Calculated properties

r2SCAN+rVV10 gives Cd3(CO3)(SeO3)(OH)2 (#62) an electron density of states mass of 0.98 m_e, an effective density of conduction states at 300 K of 2.4e+19 per cm³, a distance to the next conduction band of 0.64 eV, a hole mass of 10 m_e, a hole density of states mass of 9.9 m_e and an effective density of valence states at 300 K of 7.8e+20 per cm³.
r²SCAN gives LaMg12 (#139) an interband ε2 (3 eV) of 7.0 and an interband ε2 (5 eV) of 1.2.
r2SCAN+rVV10 predicts that C9H18N2O3S (#2) has an electron mass (at 7° from b) of 1.9 m_e, an electron mass (at 13° from the normal to the bc plane) of 3.7 m_e and an electron mass (at 3° from the normal to the ab plane) of 9.5 m_e.
r²SCAN predicts that CaMn2P2 (#164) has a volume of 19.4 Å³/atom.
r²SCAN gives Zr3Rh9Sn3Si2 (#189) a mean Bader basin volume (Zr) of 13.3 Å³, a mean Bader basin volume (Rh) of 18.3 Å³, a mean Bader basin volume (Sn) of 16.6 Å³ and a mean Bader basin volume (Si) of 10.5 Å³.
r²SCAN predicts that Sc5Ru4Pb (#123) has a reflectance (450 nm) of 42 %, a reflectance (550 nm) of 49 %, a reflectance (633 nm) of 48 % and a reflectance (650 nm) of 49 %.
r2SCAN shifted to the HSE06 gap gives Na6H5F (#12) a refractive index at long wavelengths of 1.60, an electronic permittivity of 2.54, a refractive index at 589 nm of 1.63, a birefringence at long wavelengths of 0.001, a birefringence at 589 nm of 0.001 and a Abbe number of 22.
r²SCAN predicts that Pt2TiGa (#139) has a magnetic moment of 0.21 μB/atom.
r2SCAN+rVV10 predicts that Nd2BC (#12) has a states at the Fermi level of 0.54 per eV per atom.
r²SCAN predicts that La4Ir2Ag5 (#10) has a states at the Fermi level per eV per atom of its element (La 5d) of 0.66, a states at the Fermi level per eV per atom of its element (La 4f) of 0.056, a states at the Fermi level per eV per atom of its element (Ir 5d) of 0.21 and a states at the Fermi level per eV per atom of its element (Ag 4d) of 0.030.
r2SCAN shifted to the HSE06 gap predicts that β-NaHSO4 has a refractive index at 589 nm (nearly perpendicular to the ab plane) of 1.51, a refractive index at 589 nm (along b) of 1.52 and a refractive index at 589 nm (at 8° from a) of 1.53. In the lab, NaHSO4 (triclinic, P-1) shows a refractive index of 1.459 (at 589 nm, single value).
r2SCAN shifted to the HSE06 gap gives BaAg6F12 (#166) a refractive index at 589 nm (across c) of 0.77 and a refractive index at 589 nm (along c) of 1.71.
r2SCAN + SOC gives La2Ga4O9 (#55) a valence spin splitting of 0.00 meV, a valence spin splitting coefficient α of 0.00 eV Å, a conduction spin splitting of 0.00 meV and a conduction spin splitting coefficient α of 0.00 eV Å.
r2SCAN+rVV10 gives Tl4SIF (#11) an electrons per atom (filled shells, I 5p) of 5.2, a band centre from the valence band top (filled shells, I 5p) of -2.13 eV, an electrons per atom (filled shells, F 2p) of 5.6 and a band centre from the valence band top (filled shells, F 2p) of -4.66 eV.
HSE06 predicts that C8H13N2O5P (Pc) has a calculated least direct gap of 4.76 eV and a calculated band gap with spin-orbit coupling of 4.41 eV.
r2SCAN+U predicts that KCr2TiO8 (C2/m) has a formation energy of -2.19 eV/atom.